- cubic double perovskite Ba2YBiO6, gap: HSE06, wavelength: 589, thickness: 500: r2SCAN with spin-orbit coupling, by independent particles and with the shift to HSE06's gap, at 589 nm refractive index n at 589 nm with SOC (below the direct band gap) 2.05, refractive-index anisotropy Δn at 589 nm (when below the direct energy gap, including spin-orbit effects) 0.000
- monoclinic CaTe2O5 (P21/c, no. 14), gap: HSE06, wavelength: 589, thickness: 500: r2SCAN with spin-orbit coupling, by independent particles and with the shift to HSE06's gap, at 589 nm refractive index n at 589 nm with SOC (below the direct band gap) 1.99, refractive-index anisotropy Δn at 589 nm (when below the direct energy gap, including spin-orbit effects) 0.130